Calculated properties

formula; symmetry; case; functional; result
monoclinic Ag₂Ga₂Te₃S; #5; -; r2SCAN+rVV10; ΔH_f -0.4 eV atom⁻¹
c-In₂O₃; -; -; the study of doping limits (r2SCAN, against HSE06's band edges); "p-type Fermi level limit above E_v 0.94 eV; E_C − E_F at the n-type doping limit -2.18 eV"
monoclinic Rb₄HgSe₃; #9; -; a fit to the RPA's screening (on r2SCAN's bands); inverse screening length 1.12 Å⁻¹
cubic Cu₂CdSn₃S₈; #212; -; r2SCAN+rVV10; ΔH_f -0.5 eV atom⁻¹
Cu4Hg8PtGa3S16; I-4; -; DFT-HSE06; theoretical band-gap energy 0.7 eV
Mg8Sn8Sb15Se; C2; -; HSEsol; ΔH_f -0.2 eV atom⁻¹
zinc-blende GeSi; -; (110) slab, atoms: as cut, against: water; band alignment (HSE06, as a correction to r2SCAN+rVV10); "band-edge margin for hydrogen production at pH 7 with the HSE06 hybrid functional -0.21 eV; HSE06 driving force for water oxidation at pH 7 0.07 eV; lesser of the available HER and OER overpotentials in neutral water at the HSE06 level -0.21 eV"
Al2S3; R-3m; -; r2SCAN+rVV10; "modulus of rigidity (G) 27 GPa; Young's modulus E 69 GPa"